DFT results

| Crystal | Symmetry | Functional | Formation enthalpy [eV atom⁻¹] |
|---|---|---|---|
| Mo2OsAs7 | I4/mmm | r2SCAN+rVV10 | -0.21 |